DFT results

MACE-MPA-0 (machine-learned potential) gives ordered Mg0.6Zn0.4O (space group C2/m) (remark: without LO-TO splitting) a highest Γ-point phonon frequency of 523 1/cm.
GGA-PBEsol gives Ta substituting for Ru in KLaRu2O6 (space group Amm2) (1 in 6) (remark: doubtful: the moment doesn't fit the electron count, so bands are partly filled on this k-mesh) a calculated highest occupied to lowest unoccupied eigenvalue gap of 0.000 eV.
MS2 gives NbSSe (space group R3m) (remark: doubtful: it includes the strain energy of another functional's geometry) an E_f of -1.01 eV/atom.
GGA-PBE predicts that HfZrSi2 (space group P21/m) has an E_f of -0.88 eV/atom.